Calculations on Gd3H8Lu4O8Sc in P-4m2 with r2SCAN yield a magnetic moment per atom of 0.00 μB/atom.